First-principles data

Compound & Case & Theory & Remark & Result \\
\hline
acetylacetonate adlayer on the Al/Sc-terminated Al$_3$Sc(111) slab & 1.16 nm² cell, acac: acetylacetonate & optB88-vdW//rev-vdW-DF2 & not checked against measurements; the surface itself rearranges & Ē_f per adsorbate (θ = 3.4 nm⁻², zero of energy: CH$_4$(g), H$_2$O(g), H$_2$(g)) 2.96 eV \\
an adlayer of atomic C on Ni/Si-terminated NiSi(010) (axes b < a < c) & 1.16 nm² cell & RPBE//rev-vdW-DF2 & not checked against measurements; the surface itself rearranges; at best metastable in rev-vdW-DF2 & E$_{form}$ per adsorbate (mean, 12.1 nm⁻², reference states CH$_4$(g), H$_2$(g)) 2.91 eV; E$_{form}$ per adsorbate (mean, 13.9 nm⁻², reference states CH$_4$(g), H$_2$(g)) 3.06 eV \\